Calculated properties

## cubic Ca$_{6}$HfSe$_{8}$ (No. 225)
DD-RSH-CAM results
theoretical band gap: 3.35 eV

## normal spinel Al$_{2}$MgO$_{4}$, -1% equibiaxial strain in (110)
PBEsol results
theoretical band gap: 5.27 eV

## rhombohedral Br$_{6}$Cu$_{2}$Mo (No. 148)
r2SCAN+rVV10 results
remark: doubtful: the run may have ended in a false, metastable or unconverged electronic or spin state
density of states within about 0.2 eV of the Fermi level: 1.128 states/eV per atom
spin polarisation near the Fermi level: -44.42 %
largest spin moment on one atom: 2.334 μB

## monoclinic As$_{2}$Cd$_{2}$PSbSi$_{2}$ (No. 5)
PBEsol results
lowest optical phonon at the zone centre (negative if imaginary): 44.12 cm⁻¹